First-principles data

Crystal & Symmetry & Method & Elastic constant C44 [GPa] & Poisson's ratio (Hill average) & Vickers hardness (empirical estimate) [GPa] & Longitudinal speed of sound in a polycrystal [km/s] & Transverse speed of sound in a polycrystal [km/s] & Elastic Debye temperature [K] \\
\hline
In$_2$PAs & P3m1, No. 156 & GFN1-xTB (tight binding) & 15.32 & 0.361 & 2.772 & 4.066 & 1.896 & 211.2 \\